cubic Ir₇Zr in Fm3̄m, +2% strain applied along the [110] axis by GFN1-xTB (tight binding) → energy relative to the unstrained structure 4.939 meV/atom, axial stress under uniaxial loading (tensile positive) 4.374 GPa
monoclinic Co₄FeCr₃ in P2₁/m by PET-OMat-S (machine-learned potential) → K0 201 GPa
monoclinic C₆H₃Cl₂NO₂ in P2₁/m by SOGGA (remark: doubtful) → directionally averaged hole effective mass (harmonic mean) 4.947 m₀
hexagonal Sb₃Te₄ in P6₃/m by r²SCAN → volume 35.3 Å³/atom
orthorhombic Fe₃MnP₄ in Pmm2 by PET-OMat-S (machine-learned potential) → formation energy from the elements -0.22 eV/atom
trigonal CdCuLaAs₂ in P3m1 by vdW-DF2 → formation energy from the elements -0.66 eV/atom
trigonal ZrCdN₂ in P3m1, with the lattice vectors of ZnZrN₂ by PBEsol → directionally averaged hole effective mass (harmonic mean) 0.450 m₀, c11 444.8 GPa, c12 204.4 GPa, c13 223.3 GPa, c33 445.1 GPa
monoclinic ZnCdMg₄S₆ in P2/m, pressure: 4 GPa by SevenNet-l3i5 (machine-learned potential) → volume 17.4 Å³/atom
tetragonal Rh₃Mo₂ in I4/mmm by TM → average DOS within approximately ±0.2 eV of the Fermi level 1.175 states/eV per atom
BaYLiSe3 in P21/m by LDA (remark: doubtful: it includes the strain energy of another functional's geometry) → formation energy from the elements -1.96 eV/atom
orthorhombic Co₂PtNb in Amm2 by LDA → average DOS within approximately ±0.2 eV of the Fermi level 0.763 states/eV per atom, spin polarization P close to the Fermi level -11.42 %, highest spin moment of any atom 0.447 μB
TaW2S4Se2 in P3m1, +2.25% biaxial strain in the (0001) plane, other dimensions held by rMGGAC → average DOS within approximately ±0.2 eV of the Fermi level 0.264 states/eV per atom
cubic NbSrS₃ in Pm3̄m by HISS → theoretical Eg 0.00 eV
tetragonal NiPt₆Ru in P4/mmm by AM05 → theoretical Eg 0.00 eV
monoclinic Ni₈Co₄Fe in C2/m by PBEsol → theoretical Eg 0.00 eV
LaNi4Sb2 in R-3m by MS1 (remark: doubtful: it includes the strain energy of another functional's geometry) → formation energy from the elements -0.43 eV/atom